Within r2SCAN meta-GGA, SrLaPt2 (space group Amm2) is found to have a La 5d orbital occupancy per atom of 2.1, an occupied La 5d band center relative to the Fermi level of -2.87 eV, a La 4f orbital occupancy per atom of 0.2, an occupied La 4f band center relative to the Fermi level of -2.50 eV, a Pt 5d orbital occupancy per atom of 9.2 and an occupied Pt 5d band center relative to the Fermi level of -3.07 eV. Within r2SCAN meta-GGA, tetragonal Al4ZnNi2Zr (space group I4/mmm) is found to have a Vzz(Al) of 2.14 ×10²¹ V/m², an asymmetry parameter η of the Al EFG tensor of 0.39, an Al NQCC (absolute value) of 7.58 MHz and a highest nuclear quadrupole resonance frequency of aluminum of 2.21 MHz.